Computed values

UPb2BaRb2O9(10-10) slab (space group P-3m1)
functional: r2SCAN
remark: may be polar
surface energy: 1.08 J/m²

Dy2Ir3Al (space group R-3m), (10-11) surface
functional: r2SCAN
surface energy: 1.93 J/m²

tungsten diselenide (WSe2) (space group P63mc), (0001)-oriented surface
functional: r²SCAN+rVV10
surface energy: 0.19 J/m²

NbTiBa2O6(211) slab (space group Fm-3m)
functional: r2SCAN
surface energy: 1.27 J/m²

InVNb2Sc2(001) slab (space group P4/mmm)
functional: PBEsol
surface energy: 1.33 J/m²

Zr2YB6(11-21) slab (space group P6/mmm)
functional: r2SCAN
surface energy: 2.54 J/m²

Au3Ge5P6(110) slab (space group I-43m)
functional: r²SCAN+rVV10
surface energy: 0.98 J/m²

BiPtO (space group P4/nmm), (111) surface
functional: r2SCAN
remark: perhaps lowered by a distortion
surface energy: 0.34 J/m²